{"compound": "ordered Hf0.5Zr1.5BiP", "space_group": "#156", "method": "r²SCAN", "principal EFG component Vzz at the Hf site [×10²¹ V/m²]": -4.22, "EFG asymmetry (Hf)": 0.00, "modulus of the hafnium nuclear quadrupole coupling e²Qq/h [MHz]": 344, "highest Hf NQR frequency [MHz]": 73.6}
{"compound": "rubidium copper plutonium oxide (Rb2CuPu3O12)", "space_group": "#2", "method": "r2SCAN+U", "principal EFG component Vzz at the Rb site [×10²¹ V/m²]": -2.20, "EFG asymmetry (Rb)": 0.16, "modulus of the rubidium nuclear quadrupole coupling e²Qq/h [MHz]": 7.09, "highest Rb NQR frequency [MHz]": 3.56, "principal EFG component Vzz at the Cu site [×10²¹ V/m²]": -13.4, "EFG asymmetry (Cu)": 0.03}
{"compound": "CoNi2Sn4", "space_group": "R-3m", "method": "r²SCAN", "principal EFG component Vzz at the Co site [×10²¹ V/m²]": 1.80, "EFG asymmetry (Co)": 0.85, "modulus of the cobalt nuclear quadrupole coupling e²Qq/h [MHz]": 18.2, "highest Co NQR frequency [MHz]": 3.60, "principal EFG component Vzz at the Ni site [×10²¹ V/m²]": -1.21, "EFG asymmetry (Ni)": 0.51}
{"compound": "RbK2VO4", "space_group": "I-42m", "method": "r²SCAN", "principal EFG component Vzz at the Rb site [×10²¹ V/m²]": -6.56, "EFG asymmetry (Rb)": 0.00, "modulus of the rubidium nuclear quadrupole coupling e²Qq/h [MHz]": 21.2, "highest Rb NQR frequency [MHz]": 10.6, "principal EFG component Vzz at the K site [×10²¹ V/m²]": 5.38, "EFG asymmetry (K)": 0.00}
{"compound": "rubidium sodium thallium fluoride (RbNaTlF3)", "space_group": "#11", "method": "r²SCAN", "principal EFG component Vzz at the Rb site [×10²¹ V/m²]": -3.10, "EFG asymmetry (Rb)": 0.21, "modulus of the rubidium nuclear quadrupole coupling e²Qq/h [MHz]": 10.0, "highest Rb NQR frequency [MHz]": 5.04, "principal EFG component Vzz at the Na site [×10²¹ V/m²]": 1.31, "EFG asymmetry (Na)": 0.97}
{"compound": "2H-lanthanum dibromide", "method": "r2SCAN+rVV10", "principal EFG component Vzz at the La site [×10²¹ V/m²]": -0.36, "EFG asymmetry (La)": 0.00, "modulus of the lanthanum nuclear quadrupole coupling e²Qq/h [MHz]": 1.81, "highest La NQR frequency [MHz]": 0.388, "principal EFG component Vzz at the Br site [×10²¹ V/m²]": 0.54, "EFG asymmetry (Br)": 0.00}
{"compound": "CaLaMg2Ge2", "space_group": "P-3m1", "method": "r²SCAN", "principal EFG component Vzz at the Ca site [×10²¹ V/m²]": -0.82, "EFG asymmetry (Ca)": 0.00, "modulus of the calcium nuclear quadrupole coupling e²Qq/h [MHz]": 0.811, "highest Ca NQR frequency [MHz]": 0.174, "principal EFG component Vzz at the La site [×10²¹ V/m²]": -1.80, "EFG asymmetry (La)": 0.00}
{"compound": "barium thorium hafnium oxide (Ba2ThHfO6)", "space_group": "#87", "method": "r²SCAN", "principal EFG component Vzz at the Ba site [×10²¹ V/m²]": -9.91, "EFG asymmetry (Ba)": 0.00, "modulus of the barium nuclear quadrupole coupling e²Qq/h [MHz]": 56.5, "highest Ba NQR frequency [MHz]": 28.3, "principal EFG component Vzz at the Th site [×10²¹ V/m²]": -0.66, "EFG asymmetry (Th)": 0.00}
{"compound": "Zr3C2S", "space_group": "#194", "method": "r²SCAN", "principal EFG component Vzz at the C site [×10²¹ V/m²]": 0.68, "EFG asymmetry (C)": 0.00, "principal EFG component Vzz at the S site [×10²¹ V/m²]": 2.61, "EFG asymmetry (S)": 0.00, "modulus of the sulfur nuclear quadrupole coupling e²Qq/h [MHz]": 4.38, "highest S NQR frequency [MHz]": 2.19}
{"compound": "palladium nitrate", "space_group": "#14", "method": "r2SCAN+rVV10", "principal EFG component Vzz at the N site [×10²¹ V/m²]": 1.56, "EFG asymmetry (N)": 0.96, "modulus of the nitrogen nuclear quadrupole coupling e²Qq/h [MHz]": 0.773, "highest N NQR frequency [MHz]": 0.765}
{"compound": "V6NiSb", "space_group": "Pm-3", "method": "r²SCAN", "principal EFG component Vzz at the V site [×10²¹ V/m²]": -2.48, "EFG asymmetry (V)": 0.17, "modulus of the vanadium nuclear quadrupole coupling e²Qq/h [MHz]": 3.12, "highest V NQR frequency [MHz]": 0.667, "principal EFG component Vzz at the Ni site [×10²¹ V/m²]": 0.00, "principal EFG component Vzz at the Sb site [×10²¹ V/m²]": 0.00}
{"compound": "Yb(SeO3)Cl", "space_group": "Pnma", "method": "r²SCAN", "principal EFG component Vzz at the Se site [×10²¹ V/m²]": -35.7, "EFG asymmetry (Se)": 0.16, "principal EFG component Vzz at the Cl site [×10²¹ V/m²]": 6.14, "EFG asymmetry (Cl)": 0.27, "modulus of the chlorine nuclear quadrupole coupling e²Qq/h [MHz]": 12.1, "highest Cl NQR frequency [MHz]": 6.14}